DFT results

Within DFT-PBEsol, VMo3 in Cmcm, no. 63 is found to have a calculated E_gap of 0.00 eV.
Within DFT-PBEsol, Co3AgAl3 in I4mm is found to have a calculated E_gap of 0.00 eV.
Within MS2, AlCdPTe in R3m, no. 160 is found to have a calculated E_gap of 0.86 eV.
Sn4AgAuPdCo in Cm, no. 8 was studied in DFT-PBEsol, where its calculated E_gap equals 0.00 eV.
FeNi2Al4 in I4/mmm was studied in vdW-DF, where its calculated E_gap equals 0.00 eV.
Experiment gives unstrained MoBaO4 (scheelite, I41/a) an optical gap of 4.3 eV (powder, solid-state synthesis at 900 C, crystallite size 154 nm, UV-Vis absorption). scheelite-type MoBaO4 in I41/a, no. 88 (+3% biaxial strain parallel to (001)) was studied in B3PW91, where its calculated E_gap equals 5.96 eV.
Ni2AgCu5 in C2/m (+1% biaxial strain in the (010) plane) was studied in HISS, where its calculated E_gap equals 0.00 eV.
Au2KP in I-42d, no. 122 was studied in TPSS (remark: doubtful), where its calculated E_gap equals 0.84 eV.